DFT results

| compound | space group | theory | μ_0M_s [T] | spin polarisation at the Fermi level [%] |
|---|---|---|---|---|
| VCrNi6 | Amm2 | r2SCAN | 0.64 | -17 |
| TaV5Mo2 | I4/mmm | r2SCAN | 0.23 | -27 |
| Cs2NaMnI6 | P-3m1 | r2SCAN+U+rVV10 | 0.12 | 99 |
| V5P3 | P63/mcm | r2SCAN | 0.010 | 1 |